Simulation summary

HSE06 predicts that Al on Si's site near the interface of SiO2 on the polar faces of 4H-SiC (0.6 Å into the 4H-SiC from interface 1, the Si face, (0001), of 4H-SiC against SiO2, at a site bonded to 3 C + 1 O, Fermi level at the VBM of 4H-SiC, against fcc Al and Si) (remark: one site in one model; a hybrid's energy for a metal is a doubtful reference; not checked against measurements) has a formation energy (charge 0) of 1.77 eV and a formation energy (charge -1) of 2.05 eV. harmonic transition-state theory on RPBE//rev-vdW-DF2 gives the reaction Ni(acac)2* → Ni(acac)* + acac* on Al/Ni-terminated NiAl(110) precovered with 1.2 acac per nm² (1.64 nm² cell, acac: acetylacetonate) (remark: the barrier may be far too high, as the path may not begin at the reactant's lowest pose; the path may rise further; only an estimate, as no saddle converged; may be too fast, as any rise to the separated fragments isn't counted; the reactant is unbound in this method, so this means little) a log10 of the forward rate constant in s⁻¹ (200 °C) of 13.0, a log10 of the forward rate constant in s⁻¹ (300 °C) of 13.1 and a log10 of the forward rate constant in s⁻¹ (400 °C) of 13.1. PBE0-D3(BJ)//ωB97X-D3(BJ) gives the reactant complex (RC) for NbBr5 + (CH3)3CNH2 → Nb((CH3)3CNH)Br4 + HBr (protolysis, gas phase) (singlet) (remark: not checked against measurements) an enthalpy at 298 K relative to the separated reactants of -110.4 kJ/mol. HSE06 gives the hydrogen-gallium pair (H_i–Ga_Sn) in rutile tin dioxide in P42/mnm (charge +1, spin 1/2, about C1 symmetry, nucleus: Sn with 6 O at 2.06 to 2.08 Å, 4.67 Å from the atom with the most spin) (remark: the isotropic part lacks core polarization) an isotropic ¹¹⁹Sn hyperfine coupling a of 13.4 MHz and an axial ¹¹⁹Sn hyperfine coupling b (A∥ = a + 2b) of 0.38 MHz. HSE06 on r²SCAN geometries predicts that an Ag atom inserted into amorphous HfSiO4 (charge -1, Fermi level at mid-gap, mean over cells' lowest sites) (remark: not checked against measurements; a learned potential made the glass) has a solution energy (against a free Ag atom) of 0.90 eV. PBE0-D3(BJ)//ωB97X-D3(BJ) gives gaseous Si(OMe)3(Me-amd) (name: (N,N'-dimethylacetamidinato)trimethoxysilane) (remark: not checked against measurements; the ion is at best metastable) an anion vertical detachment energy of 1.04 eV. optB88-vdW//rev-vdW-DF2 predicts that the reaction HCl* → Cl* + H* on Al/Cu-terminated η2-CuAl(001) (axes b < c < a) (remark: the same calculation in rev-vdW-DF2 missed its lab check) has an activation barrier from the adsorbed reactant of 0.05 eV and an energy of the transition state relative to the gas-phase reactant of -0.30 eV. PBEsol on r²SCAN geometries predicts that the recoil ejection of Mg from the surface of initially bare MgO(100) surface with O replaced by 2 F (11.4 per nm²) (kick along the outward normal to the Mg atom, which has 5 Mg-F bonds to the surface and lies 0.45 Å below the highest atom, 1.41 nm² cell at 0 K) (remark: not checked against measurements) has a frozen-atom removal energy (to take neutral Mg far away with every atom frozen) of 12.95 eV. r²SCAN+rVV10 gives α-In2Se3-type Ga2SSe2 QL, atomic order S-Ga-Se-Ga-Se (bottom first) (the polar form is the one with its fourfold metal below, uniform polarization reversal at fixed lattice, starting with the fourfold metal below and sixfold above, s is the path length over all atoms) (remark: not checked against measurements) an energy relative to the start at s = 2.27 Å of 72.9 meV per 5-atom cell, an energy relative to the start at s = 2.58 Å of 85.3 meV per 5-atom cell, an energy relative to the start at s = 2.89 Å of 88.3 meV per 5-atom cell, an energy relative to the start at s = 3.31 Å of 79.0 meV per 5-atom cell, an energy relative to the start at s = 3.64 Å of 58.7 meV per 5-atom cell and an energy relative to the start at s = 3.96 Å of 39.3 meV per 5-atom cell. rev-vdW-DF2//r²SCAN+rVV10 predicts that the reaction SiH2* → SiH* + H* (further dissociation; following SiH4 → SiH3* + H* and then SiH3* → SiH2* + H*; the grafted Si is bonded to three Co of the surface) on bare Co(0001) (0.84 nm² cell) (remark: not checked against measurements) has an activation barrier of 0.00 eV and a reverse barrier of 0.20 eV. r²SCAN ΔSCF on r²SCAN+rVV10 geometries gives a C atom (in C2H5Zn; bonded to 3 H and C) of reacted ZnEt2 (split into C2H5Zn (on Ga and O) and C2H5 (on Ga)) on bare (010)-oriented β-Ga2O3 surface (coverage 0.73 per nm²) (remark: not checked against measurements; the surface is metastable, as it has a lower form; other products may be lower) a core-level C 1s binding-energy shift (relative to C bonded to 3 H and C in gaseous ZnEt2) of 0.22 eV, an initial-state part of the C 1s shift (relative to C bonded to 3 H and C in gaseous ZnEt2) of 1.39 eV and a final-state (screening) part of the C 1s shift (relative to C bonded to 3 H and C in gaseous ZnEt2) of -1.17 eV. LAK on r²SCAN geometries gives a Zn atom (bonded to 4 O; to 5 O without the defect; 2.29 Å from the defect) at an O vacancy (charge 0; the missing O was bonded to 1 In and 3 Zn; nearest metals In at 1.9 Å, Zn at 2.0 Å, Zn at 2.3 Å, Zn at 2.4 Å and In at 2.9 Å) in amorphous indium-zinc oxide (1:1 In:Zn) (remark: such values missed their lab check; a learned potential made the glass; it may ionize in a larger cell) a quadrupole coupling C_Q of ⁶⁷Zn of 28.9 MHz.